DFT results

hexagonal C2GaSeTi4 (P-6m2), niobium-for-titanium substitution (site 2 of 2), 1 in 16 / mBEEF (remark: doubtful: it includes the strain energy of another functional's geometry) / energy of substitution 0.31 eV
tetragonal B2V3 (P4/mbm), copper-for-vanadium substitution (6-fold site), 16.7% Cu / r2SCAN / unit-cell parameter a 5.675 Å / c-axis length 3.041 Å / average bond length at the dopant site (6 nearest neighbors) 2.275 Å / relative change in volume per atom 0.200 %
trigonal Nb2S7TeW2 (P3m1), neutral sulfur-on-tungsten antisite defect (site 2 of 2), 36-atom cell / LDA (remark: doubtful: the cells may differ in a second way, such as a distortion that only some of them made, so their differences needn't come from the stated change) / N(E) within ~0.4 eV of EF 0.390 states/eV per atom
NaCrF6 (R-3), V substituting for Cr, 1 in 4 / HSE06 / net μ_spin per cell 3 μB / max. atomic spin moment ms 0.910 μB
trigonal CoPd (P3m1), zinc-for-cobalt substitution (site 1 of 6), 5.56% Zn / HSE06 (remark: doubtful: the cells may be in different spin or electronic states, so their differences needn't come from the stated change) / N(E) within ~0.4 eV of EF 0.365 states/eV per atom / spin polarization near EF -22.16 % / net μ_spin per cell 39.52 μB / max. atomic spin moment ms 2.340 μB
tetragonal Ag3RuSc4 (P4/mmm) / PBEsol / elastic constant C33 124.1 GPa / elastic constant C44 47.96 GPa / Poisson's ratio from the Hill-averaged bulk and shear moduli 0.332 / longitudinal sound velocity vl (polycrystalline) 4.776 km s⁻¹ / polycrystalline transverse sound velocity 2.397 km s⁻¹ / ΘD (elastic) 303.0 K
Ba4SrTe5 (R-3m), neutral F interstitial, 30-atom cell, from the pure elements / r2SCAN / E_f -2.92 eV
monoclinic IrSiTe(100) slab (P2_1/c), 17.3 Å film / HSE06 / theoretical band gap 0.92 eV
Hf8NiGe3 (P422) / PBEsol / formation energy -0.60 eV atom⁻¹
monoclinic I5In2Tl3 (C2/m) / r2SCAN+rVV10 / theoretical max. energy gap near EF 1.705 eV / theoretical highest occupied to lowest unoccupied eigenvalue gap 1.705 eV
tetragonal BaLa2Zn3 (P4/mmm), neutral zinc vacancy (14-fold site), 24-atom cell, from the pure elements / WC (remark: doubtful: it includes the strain energy of another functional's geometry) / E_f 1.40 eV
cubic FeTa(110) slab (Pm-3m), 4.3 Å film / LDA / net spin moment 0.00 Bohr magnetons per atom
monoclinic Cu2SnTe3 (Cm), iodine-for-tellurium substitution (next to 3 Cu and 1 Sn), 1 in 15 / vdW-DF-cx / N(E) within ~0.4 eV of EF 0.290 states/eV per atom
Nb7Au (P4/mmm), Ti substituting for Nb (site 3 of 3), 1 in 28 / r2SCAN / N(E) within ~0.4 eV of EF 0.855 states/eV per atom
cubic YZn2Zr (Fm-3m), lanthanum-for-yttrium substitution, 1 in 8 / HSE06 / N(E) within ~0.4 eV of EF 0.704 states/eV per atom
hexagonal Rh2YZn3 (P6/mmm), aluminum-for-zinc substitution, 1 in 18 / r2SCAN / N(E) within ~0.4 eV of EF 0.568 states/eV per atom
tetragonal AlAu3Y2Zn4 (P-4m2) / TM / N(E) within ~0.4 eV of EF 0.481 states/eV per atom
PtTeCl2 (P21/m), O substituting for Cl (1-fold site), 1 in 16 / MS-B86bl / net μ_spin per cell 1 μB / max. atomic spin moment ms 0.261 μB
tetragonal CoGe2RuSr(100) slab (I-4m2), 4.1 Å film / HSE06 (remark: doubtful: it includes the strain energy of another functional's geometry) / E_surf 1.04 J m⁻²
hexagonal Sn2Ta(11-20) slab (P6_222), 11.6 Å film / OFR2 / work function Φ 4.15 eV
rhombohedral Mo4VW8(0001) slab (R-3m), 11.7 Å film / r2SCAN / mean nearest-neighbour distance 2.621 Å / film thickness t from the outermost nuclear positions 10.41 Å / minimum atomic pair distance r_min 2.504 Å
orthorhombic Au4Ba3Mg4 (Immm), neutral barium vacancy (14-fold site), 33-atom cell / HSEsol / N(E) within ~0.4 eV of EF 0.436 states/eV per atom
trigonal Hf4Se6Te4Zr (P3m1), arsenic-for-tellurium substitution (site 2 of 4), 1 in 12 / r2SCAN+D3(BJ) / N(E) within ~0.4 eV of EF 0.178 states/eV per atom
tetragonal Ga5O8Zn (I-4m2), neutral zinc-on-gallium antisite defect (4-fold site), 28-atom cell / HSE06 / N(E) within ~0.4 eV of EF 0.038 states/eV per atom
trigonal H6Li2O6Pt (P-3), cadmium-for-lithium substitution, 1 in 6 / rSCAN / net μ_spin per cell 1 μB / max. atomic spin moment ms 0.206 μB
Zr6NbRh5 (C2/m), Ti substituting for Zr (next to 2 Nb and 6 Rh), 1 in 12 / r2SCAN / unit-cell parameter a 8.098 Å / lattice parameter b 13.83 Å / c-axis length 4.601 Å / average bond length at the dopant site (8 nearest neighbors) 2.810 Å / relative change in volume per atom -1.276 %
tetragonal Al3Cu2Ga (P-4m2), cobalt-for-copper substitution, 1 in 8 / r2SCAN+rVV10+SOC / N(E) within ~0.4 eV of EF 0.327 states/eV per atom
rhombohedral BaLaNO(11-20) slab (R3m), 9.4 Å film / r2SCAN / E_surf 0.99 J m⁻²
orthorhombic calcium metaplumbate(100) slab (Pnma), 5.9 Å film / LDA / ionization potential (IP) 5.84 eV
monoclinic S3Sc6Se2 (C2/m), chlorine-for-sulfur substitution (site 2 of 2), 1 in 9 / HISS / N(E) within ~0.4 eV of EF 0.429 states/eV per atom
monoclinic GeSeTe (C2/m) / rVV10 / mean atomic volume 29.9 Å^3/atom
orthorhombic IrRhSr6 (Amm2), neutral interstitial carbon atom, 24-atom cell, from the pure elements / r2SCAN (remark: doubtful) / E_f 0.62 eV